DFT results

HSE06 run on monoclinic RbTlSb2S4 in C2, monoclinic (remark: doubtful: it relaxed to a cell whose proportions differ from the given one's by over 8%) finished: cell volume per atom = 32.2 A^3/atom
PBEsol run on trigonal lithium strontium lead phosphide Li2SrPbP2 in P-3m1, trigonal finished: elastic stiffness c33 = 58.20 GPa, elastic stiffness c44 = 41.01 GPa, median optical transition energy = 2.309 eV, isotropic Poisson ratio (VRH) = 0.227, isotropic aggregate VP = 4.362 km s⁻¹, vt (polycrystal) = 2.591 km s⁻¹
HSE06 run on Mg3BN3 in P4/mmm (remark: without LO-TO splitting) finished: top zone-centre optical mode = 1796 cm⁻¹
LDA run on monoclinic yttrium scandium indium selenide YSc2In3Se6 in C2/m, monoclinic finished: calculated band gap = 0.24 eV
r²SCAN run on tetragonal BaAg2SiSe4 in I-42m, tetragonal finished: E_form = -0.93 eV/atom
r2SCAN+SOC run on monoclinic intermetallic Mg6Ti2NbPb3 in C2/m, monoclinic finished: density of states N(E) averaged over approximately EF ± 0.4 eV = 0.606 states/eV per atom, Mg2TiPb–Mg2NbPb mixing energy (P4/mmm endmembers as reference) = -0.817 meV per atom
MACE-MPA-0 (machine-learned potential) run on tetragonal intermetallic Ru2CuNi in P4mm, tetragonal finished: E_form = 0.13 eV/atom
LDA run on VMoNbS6 in Cm, +2% biaxial strain in the (001) plane finished: cell volume per atom = 17.3 A^3/atom